| Compound | Symmetry | System | Theory | Surface energy per unit area [J/m^2] |
|---|---|---|---|---|
| ordered Ga$_{0.2}$Al$_{0.8}$As | Cm, monoclinic | (010) surface, film thickness 6.0 Å | DFT-r2SCAN | 0.9 |